## pristine Ge(100) with tilted dimers in a p(2×2) arrangement, reaction SnCl4 → SnCl3* + Cl*, 1.28 nm² surface unit cell, gas-phase pressure of 10 Pa
transition-state theory on r2SCAN+rVV10 results
remark: this method missed its lab check on sticking probabilities; a lower path may exist; an upper limit; no saddle was found; with estimated vibrations
log10 of the net rate per site in s⁻¹ at 150 °C, ignoring competing reactions: 4.2
log10 of the net rate per site in s⁻¹ at 250 °C, ignoring competing reactions: 4.2
log10 of the net rate per site in s⁻¹ at 350 °C, ignoring competing reactions: 4.1
log10 of the net rate per site in s⁻¹ at 450 °C, ignoring competing reactions: 4.1